First-principles data

aluminum nitride, substitutional silicon on the aluminum site next to a native nitrogen interstitial, charge +1, spin 1/2, about Cs symmetry, nucleus: Al with 4 N at 1.87 to 1.89 Å, 4.21 Å from the atom with the most spin, mean of 2 alike
functional: r2SCAN on HSE06 geometries
remark: the sign means little, as η is near 1
²⁷Al CQ: 1.03 MHz